Simulation summary

1. rearranged form of fluorinated monoclinic HfO2(-111), with F, then modified (O replaced by 2 F: 0.8 per nm²), recoil ejection of HfF3 from the surface, whole HfF$_3$ group kicked along the outward surface normal, 3 Hf–F bonds to the surface, group's Hf atom 1.07 Å below the topmost atom, 1.31 nm² cell, 0 K: HSE06 on r2SCAN geometries (remark: not checked against measurements) frozen-atom removal energy (to take neutral HfF3 far away with every atom frozen) 9.51 eV